First-principles data

PET-OMat-S (machine-learned potential) predicts that ZnSnPAs in Pmm2 (+0.5% uniaxial strain along [010]) (remark: without LO-TO splitting) has a highest zone-center phonon frequency of 300 cm-1. CHGNet 0.3.0+D3(BJ) (machine-learned potential) predicts that YIn2Al2N5 in Cm (uniaxial [010] strain of +2%) has a volume of 13.9 Å³/atom. LDA gives ZrTiGe2 in R-3m (remark: doubtful) a mean Fermi velocity of 3.783 10⁵ m/s. PBEsol predicts that PtNiSi in F-43m (under 5 GPa) has a lowest optical phonon at the zone centre (negative if imaginary) of 204.7 cm⁻¹.